Simulation summary

Within DFT-r2SCAN, tetragonal Sc4FeAl3 in P4/mmm, #123 (biaxially strained by +0.8% in the (001) plane) is found to have a perpendicular strain ε⊥ along the (001) normal of -1.061 %. SC16 gallium arsenide (+2% uniaxial deformation along [110], cell otherwise fixed) was studied in DFT-r2SCAN, where its avg. NN distance rNN equals 2.420 angstrom, its minimum first-shell distance around As equals 2.416 angstrom and its longest As bond length in the first coordination shell equals 2.549 angstrom. trigonal Mg3Cd2ZnO6 in P3m1, #156 was studied in DFT-PBEsol, where its E_f equals -1.90 eV/atom. rhombohedral CoCu6 in R-3, #148 was studied in DFT-PBEsol, where its bulk modulus equals 173 GPa. rhombohedral Mn2O3 (manganese(III) oxide) in R-3, #148 (biaxially strained by -3% in the (0001) plane, cell otherwise fixed) was studied in DFT-r2SCAN (remark: without LO-TO splitting), where its highest optical phonon frequency at Γ equals 663 cm^-1. YAg2Ga2 in I4/mmm (at 2.5 GPa) was studied in PET-OMat-S (machine-learned potential), where its V/N equals 19.4 Å3/atom. tetragonal BaCaPb in P4/nmm, #129 was studied in HISS, where its V/N equals 40.0 Å3/atom. Within DFT-PBEsol, orthorhombic Ta11Cr in Cmmm, #65 (biaxially strained by +0.8% in the (100) plane) is found to have a theoretical band-gap energy of 0.00 eV. Ir2Ga5 in C2/c (-3% uniaxial strain along [010], other dimensions held) was studied in DFT-PBEsol, where its theoretical band-gap energy equals 0.00 eV. monoclinic PbMg2Zn2SeTe4 in Cm, #8 was studied in DFT-r2SCAN, where its E_f equals -0.77 eV/atom. Within DFT-PBEsol, YCoNi3Sn6 in Cm is found to have an electronic density of states near the Fermi level (within about 0.4 eV) of 0.583 states/eV per atom. Within HLE17, tetragonal Cu2Bi2ZrO4Se2 in I4/mmm, #139 is found to have an electron band mass of 0.29 m_e.